Calculated properties

Calculations on a surface Mo atom (bonded to H, O and 10 Mo, and to N of the adsorbate; 1.1 Å below the adsorbate-free surface's top heavy atom) beside the adsorbed product of the step NH3 → NH2* + H* (NH3 dissociates at a bond to H) on Mo(110) slab with a p(2×1) array of O adatoms in threefold-coordinated hollows (½ monolayer) (surface concentration Γ = 0.89 nm⁻²) with r2SCAN on r2SCAN+rVV10 geometries (remark: the product may have lower forms) yield a ground-state QTAIM charge of Mo of 0.73 e and a q_Bader(Mo) with the core hole (hole charge included) of 0.27 e.